Calculated properties

Hf3TiS8 in R-3m
functional: PET-OMat-S+D3(BJ) (machine-learned potential)
elastic stiffness coefficient c44: 6.16 GPa
Poisson's ratio νH in the Hill approximation: 0.276

Pt3CuAl6 in P3m1, trigonal
functional: PET-OMAD-S (machine-learned potential)
elastic stiffness coefficient c44: 67.59 GPa
Poisson's ratio νH in the Hill approximation: 0.279
longitudinal wave velocity of the polycrystalline aggregate: 5.152 km s⁻¹
shear sound speed (polycrystalline): 2.851 km s⁻¹
Debye temperature from elastic wave velocities: 378.5 K

RbK3Na2As2 in P3m1, trigonal
functional: PET-OMat-S (machine-learned potential)
elastic stiffness coefficient c44: 8.67 GPa
Poisson's ratio νH in the Hill approximation: 0.242
longitudinal wave velocity of the polycrystalline aggregate: 3.265 km s⁻¹
shear sound speed (polycrystalline): 1.905 km s⁻¹
Debye temperature from elastic wave velocities: 192.9 K

TaCrN in P31m
functional: SevenNet-0 (machine-learned potential)
elastic stiffness coefficient c44: 85.21 GPa
Poisson's ratio νH in the Hill approximation: 0.379
longitudinal wave velocity of the polycrystalline aggregate: 5.600 km s⁻¹
shear sound speed (polycrystalline): 2.475 km s⁻¹
Debye temperature from elastic wave velocities: 366.8 K

Ti4Cr3N7 in I4mm
functional: SevenNet-l3i5 (machine-learned potential)
remark: not the ground state
elastic stiffness coefficient c44: 75.93 GPa
Poisson's ratio νH in the Hill approximation: 0.320

NaYTl2Cl6 in R-3, rhombohedral
functional: PET-OMat-S (machine-learned potential)
elastic stiffness coefficient c44: 5.33 GPa
Poisson's ratio νH in the Hill approximation: 0.340
longitudinal wave velocity of the polycrystalline aggregate: 2.408 km s⁻¹
shear sound speed (polycrystalline): 1.184 km s⁻¹
Debye temperature from elastic wave velocities: 126.3 K

Sb2STe2 in R-3m
functional: rVV10
elastic stiffness coefficient c44: 19.96 GPa
Poisson's ratio νH in the Hill approximation: 0.259

Sc2ZnAl in P4/mmm, tetragonal
functional: PET-MAD-S 1.6 (machine-learned potential)
elastic stiffness coefficient c44: 75.45 GPa
Poisson's ratio νH in the Hill approximation: 0.235
longitudinal wave velocity of the polycrystalline aggregate: 5.878 km s⁻¹
shear sound speed (polycrystalline): 3.461 km s⁻¹
Debye temperature from elastic wave velocities: 428.7 K

FePt4Pd in P4/mmm
functional: EAM (force field)
elastic stiffness coefficient c44: 85.61 GPa
Poisson's ratio νH in the Hill approximation: 0.381
longitudinal wave velocity of the polycrystalline aggregate: 4.278 km s⁻¹
shear sound speed (polycrystalline): 1.876 km s⁻¹
Debye temperature from elastic wave velocities: 260.6 K

CuAg4Al4 in I4/mmm, tetragonal
functional: EAM (force field)
elastic stiffness coefficient c44: 47.87 GPa
maximum zone-centre vibrational frequency of the computational cell: 263.6 cm-1
mixing energy relative to Cu5Al4 and Ag5Al4 in the I4/mmm structure: 7.853 meV atom⁻¹
Poisson's ratio νH in the Hill approximation: 0.360
longitudinal wave velocity of the polycrystalline aggregate: 4.902 km s⁻¹
shear sound speed (polycrystalline): 2.290 km s⁻¹

CsKOs2F12 in R-3m, rhombohedral
functional: SevenNet-0 (machine-learned potential)
elastic stiffness coefficient c44: 5.23 GPa
maximum zone-centre vibrational frequency of the computational cell: 616.2 cm-1
mixing energy relative to CsOsF6 and KOsF6 in the R-3m structure: -0.336 meV atom⁻¹
Poisson's ratio νH in the Hill approximation: 0.328
longitudinal wave velocity of the polycrystalline aggregate: 2.366 km s⁻¹
shear sound speed (polycrystalline): 1.198 km s⁻¹

Fe2CoPd in P4/mmm, tetragonal
functional: SevenNet-l3i5 (machine-learned potential)
elastic stiffness coefficient c44: 90.79 GPa
Poisson's ratio νH in the Hill approximation: 0.321

MoSn2O6 in P42/mnm, tetragonal
functional: MACE-MPA-0 (machine-learned potential)
elastic stiffness coefficient c44: 72.49 GPa
Poisson's ratio νH in the Hill approximation: 0.325
longitudinal wave velocity of the polycrystalline aggregate: 6.678 km s⁻¹
shear sound speed (polycrystalline): 3.404 km s⁻¹
Debye temperature from elastic wave velocities: 489.4 K

Co3Ag in P-6m2, hexagonal
functional: MACE-MPA-0 (machine-learned potential)
elastic stiffness coefficient c44: 42.80 GPa
Poisson's ratio νH in the Hill approximation: 0.320
longitudinal wave velocity of the polycrystalline aggregate: 5.077 km s⁻¹
shear sound speed (polycrystalline): 2.613 km s⁻¹
Debye temperature from elastic wave velocities: 371.9 K

Fe2Pd3Au in P4/mmm, tetragonal
functional: PET-OMat-S (machine-learned potential)
elastic stiffness coefficient c44: 71.03 GPa
Poisson's ratio νH in the Hill approximation: 0.342
longitudinal wave velocity of the polycrystalline aggregate: 4.321 km s⁻¹
shear sound speed (polycrystalline): 2.115 km s⁻¹
Debye temperature from elastic wave velocities: 288.2 K

Sr3Al2SnO9 in P-3m1, trigonal
functional: DFT (PBEsol)
elastic stiffness coefficient c44: 89.62 GPa
Poisson's ratio νH in the Hill approximation: 0.270